Computed values

formula; space group; measured; theory; E_form [eV/atom]
triclinic W2ZnCuO8; P-1, #2; -; DFT-r2SCAN; -1.96
orthorhombic V2CaO5; Pmmn, #59; -; DFT-r2SCAN; -2.92
1T-ZrSe2; P-3m1; -; vdW-DF3-opt2; -1.36
trigonal AlBiTeO6; P312, #149; -; DFT-HSE06; -1.68
hexagonal Ni6TbGe4; P-6m2, #187; -; DFT-r2SCAN; -0.47
MgZrO3; R3c; -; r²SCAN+rVV10; -3.44
hexagonal TiB2; -; formation enthalpy -323.84 kJ/mol (AlB2 type, 298 K); DFT-r2SCAN; -1.11
orthorhombic TaO5P; Pnma, #62; -; DFT-r2SCAN; -2.81
orthorhombic LaSbO4; Pbcn, #60; -; DFT-HSE06; -2.43
rhombohedral Co5Fe12Y2; R-3m, #166; -; DFT-r2SCAN; -0.05
orthorhombic CuSrN; Pnma, #62; -; r²SCAN+rVV10; -0.58
ScInTe3; Cmc21; -; HSE06+D3; -0.89
rhombohedral SnMnF6; R-3, #148; -; DFT-r2SCAN; -2.82
monoclinic Ba2Ge3O8; C2/m, #12; -; DFT-r2SCAN; -2.24
triclinic Ga4Y4O11; P1, #1; -; r²SCAN+rVV10; -2.92
monoclinic BaTeO3; P2_1/m, #11; -; DFT-HSE06; -1.95